DFT results

HSE06 run on a Ge dangling bond (backed by two Si and one Ge) near the interface of SiO2 on relaxed Si0.75Ge0.25(001), 0.9 Å into the Si0.75Ge0.25 from interface 1, total charge +1, reaction: Ge-H + H in a bond of the channel → bare Ge + H2 (remark: one path at one site in one model; this method missed its lab check) finished: reactant-state energy relative to the separated neutral dangling bond, H₂ gas molecule and hole at the top of the Si₀.₇₅Ge₀.₂₅ valence band = -0.51 eV, energy of the transition structure minus the summed energies of a lone neutral dangling bond, a gas-phase H₂ molecule and a hole at the Si₀.₇₅Ge₀.₂₅ VB maximum = 0.60 eV, final-state energy EFS measured from the separated neutral dangling bond, gas-phase H₂ and hole at the top of the Si₀.₇₅Ge₀.₂₅ valence band = 0.18 eV